{"formula": "Si-O hydrolysis step in acidic wet etching of low-k OSG (modeled by the Si(OSiH₃)(CH₃)₂-OSiH₃ cluster) with aqueous H₃O⁺", "case": "with 3 extra explicit water molecules and 1 M etchant, via an associative route other than the lowest route identified", "xc": "ωB97M-V/C-PCM//B3LYP-D4", "remark": "this method missed its lab check; probably too high, as the hydronium must stay beside the bond", "Gibbs free energy barrier at 25 °C (largest rise from the reactants or any preceding minimum) [kJ/mol]": 94.4}
{"formula": "beta-Ga₂O₃", "case": "nearest-neighbor F_O–V_Ga pair, Ga site with 4 O neighbours at a mean 1.84 Å and O site with 3 Ga neighbours at a mean 1.91 Å, magnetic moment 1 μ_B at q = -1 and 0 μ_B at q = -2, metastable configuration at q = -1", "xc": "DD-r2SCAN", "(-1/-2) charge transition level above the VBM [eV]": 2.34, "(-1/-2) charge transition level below the CBM [eV]": 3.20}
{"formula": "hydroxylated m-ZrO₂(1̄11) with 4.5 bridging OH/nm²", "case": "band of the bend of OH bonded to Hf and two Zr (the lower in wavenumber of 2 such; one mode per cell) at the reacting site after the step O-HfCl3* + H2O → O-HfCl2(OH)* + HCl (earlier: HfCl4 binds at O-H and loses Cl as HCl), simulation cell of 1.3 nm²", "xc": "r2SCAN+rVV10", "remark": "not checked against measurements; the product may have lower forms", "out-of-plane IR intensity per cell [km/mol]": 23}
{"formula": "Ru(tmm)(CO)3 adsorbed on Ru(0001) precovered with 7.5 CO per nm²", "case": "1.59 nm² cell, tmm: trimethylenemethane", "xc": "rev-vdW-DF2", "minimum Ru-Ru bond length between adsorbate and surface [Å]": 2.64, "minimum adsorbate–surface C–Ru distance [Å]": 2.01, "minimum adsorbate–surface H–Ru distance [Å]": 1.97, "minimum adsorbate–surface O–Ru distance [Å]": 2.18, "d_C–H of the adsorbed species [Å]": 1.15, "longest Ru-C bond length in the adsorbate [Å]": 2.25}